Simulation summary

We ran r2SCAN+rVV10 on the reaction SiHCl* → SiH* + Cl* (decomposition of an adsorbed fragment; the group's Cl moves to a surface Si atom that is two bonds from its site) bridging the two atoms of one dimer (Si and Si) on Si0.5Ge0.5(001)-(2×1) at the Si in-plane lattice parameter (ε = −2.0%), otherwise clean (2.36 nm² cell) (remark: one random arrangement of the alloy) and found that its new Cl-Si bond length in the product is 2.09 Å.